Simulation summary

* monoclinic AgSn2InTe4 (space group #10), neutral Sn-on-Te antisite (next to 1 Ag, 2 In and 3 Sn), 32-atom supercell, referenced to the pure elements: r2SCAN+SOC (remark: doubtful: it includes the strain energy of another functional's geometry) energy of formation 0.97 eV
* monoclinic TaMoSe3Te (space group #8): MS-B86bl (remark: doubtful: it includes the strain energy of another functional's geometry) ΔE_f -0.58 eV atom⁻¹
* Fe8Pt (space group I4/mmm), (100) surface, 8.6 Å film: vdW-DF2 (remark: doubtful: it includes the strain energy of another functional's geometry) surface energy σ 1.82 J m⁻²
* Ru3CoAl4 (space group I4/mmm), (100) surface, 8.3 Å film: DFT-HSE06 electronic DOS in a window of about ±0.2 eV centered on the Fermi energy 0.377 states/eV per atom
* PbMn2Br6, Cl substituting for Br (next to 3 Mn) in a sheet, 1 in every 18 substituted: DFT-r2SCAN electron affinity (EA) 3.69 eV
* HfZr6In (space group P4/mmm), neutral Zr vacancy (next to 4 In and 8 Zr), 32-atom cell: DFT-r2SCAN electronic DOS in a window of about ±0.4 eV centered on the Fermi energy 1.141 states/eV per atom
* ZnMnSiO5 (space group P-1), Fe substituting for Mn (site 1 of 2), 1 in 4: HISS (remark: not the ground state) calculated width of the largest electronic gap close to E_F 3.002 eV, calculated highest occupied to lowest unoccupied eigenvalue gap 3.002 eV, total spin moment m_s of the cell 13 Bohr magnetons, largest local spin magnetic moment μ_spin 3.435 Bohr magnetons
* orthorhombic Pd6Au3In2Sb (space group #71), (001) slab, thickness t = 19.3 Å: DFT (LDA) vacuum work function 4.94 eV
* Mg3Sc4Ru (space group P4/mmm), (110) surface, 11.4 Å film: r2SCAN+SOC (remark: doubtful) electronic DOS in a window of about ±0.2 eV centered on the Fermi energy 0.995 states/eV per atom
* orthorhombic CsRbAgP (space group #40): PET-OMat-S+D3(BJ) (machine-learned potential) average volume per atom 32.3 Å3/atom
* tetragonal MnNi2 (space group #141): DFT-HSE06 calculated electronic band gap 0.00 eV
* orthorhombic Ba2WO5 (space group #62), Se substituting for O (site 3 of 4), 1 in every 20 substituted: DFT-r2SCAN ΔE_sub 3.93 eV
* Ti2Ag (space group I4/mmm), (101) surface, 8.4 Å film: DFT-HSE06 calculated electronic band gap 0.00 eV
* tetragonal Sc2TiN3 (space group #139), P substituting for N (next to 5 Sc and 1 Ti), 1 in every 15 substituted: DFT-r2SCAN ΔE_sub 4.03 eV
* hexagonal CaPtAs (space group #187), neutral Ca-site vacancy, supercell of 24 atoms: rMS-RPBEl (remark: doubtful) electronic DOS in a window of about ±0.4 eV centered on the Fermi energy 0.449 states/eV per atom
* tetragonal Ti2ZnAl (space group #123): DFT-PBEsol electronic DOS in a window of about ±0.4 eV centered on the Fermi energy 0.926 states/eV per atom
* hexagonal GeSb4Te7, Mg substituting for Sb (site 1 of 2), 1 in every 16 substituted: mBEEF (remark: doubtful: it includes the strain energy of another functional's geometry) ΔE_sub -1.34 eV
* InSb, Cd substituting for In, 1 in every 16 substituted: DFT (LDA) (remark: doubtful: it includes the strain energy of another functional's geometry) ΔE_sub 0.54 eV
* B2 PdAl, Ti substituting for Al, 1 in every 16 substituted: DFT-r2SCAN (remark: doubtful) ΔE_sub 0.76 eV
* hexagonal Mo3VS6Se2 (space group #187), neutral interstitial H, 36-atom supercell, referenced to the pure elements: TM (remark: doubtful: it includes the strain energy of another functional's geometry) energy of formation -0.24 eV
* trigonal BaFeTeO6 (space group #149): DFT-r2SCAN (remark: doubtful: the run may have ended in a false, metastable or unconverged electronic or spin state) net magnetization 0.44 μB per atom
* monoclinic In2GeSiO7 (space group #8), Pb substituting for In, 1 in every 6 substituted: GAM (remark: doubtful: it includes the strain energy of another functional's geometry) ΔE_sub 1.96 eV
* UCrC2 (space group Pnma), Si substituting for C (6-fold site), 1 in 16: SOGGA electronic DOS in a window of about ±0.4 eV centered on the Fermi energy 1.054 states/eV per atom
* cubic MgZrPdAg (space group #216), (110) slab, thickness t = 4.6 Å: DFT (LDA) vacuum work function 4.30 eV
* monoclinic K2CN2 (space group #12), (100) slab, thickness t = 5.4 Å: DFT-HSE06 electron affinity (EA) 0.50 eV
* monoclinic In2Ga3P3Sb2 (space group #8), neutral P-on-Sb antisite (next to 3 Ga and 1 In), supercell of 30 atoms: M05 (remark: doubtful) calculated width of the largest electronic gap close to E_F 0.594 eV, calculated highest occupied to lowest unoccupied eigenvalue gap 0.594 eV
* orthorhombic MgCd2ZnTe4 (space group #25): DFT-r2SCAN a-axis lattice constant 4.533 Å, b 9.099 Å, lattice parameter c 6.422 Å
* K2NaFeO3 (space group Cmme), As substituting for O (next to 1 Fe), 1 in 12: DFT-PBEsol total spin moment m_s of the cell 1 Bohr magnetons, largest local spin magnetic moment μ_spin 3.399 Bohr magnetons
* hexagonal Ti6ZnBi (space group #187), neutral Ti-site vacancy (site 1 of 2), 24-atom supercell, referenced to the pure elements: DFT-PBEsol energy of formation 1.48 eV
* tetragonal AgLiMnAsTe4 (space group #82): DFT-PBEsol electronic DOS in a window of about ±0.4 eV centered on the Fermi energy 0.295 states/eV per atom, spin polarization near E_F 48.31 %, largest local spin magnetic moment μ_spin 3.664 Bohr magnetons, ΔH_mix relative to AgLi2AsTe4 (I-42m) and AgMn2AsTe4 (I-42m) -47.72 meV atom⁻¹
* hexagonal Ca2Cu2PAs (space group #187), (11-20) slab, thickness t = 8.1 Å: DFT-r2SCAN electron affinity (EA) 2.84 eV
* tetragonal Ca2NiN2 (space group #139), In substituting for Ni, 1 in every 6 substituted: r2SCAN+rVV10 (remark: doubtful: the moment doesn't fit the electron count, so bands are partly filled on this k-mesh) calculated width of the largest electronic gap close to E_F 0.574 eV, calculated highest occupied to lowest unoccupied eigenvalue gap 0.000 eV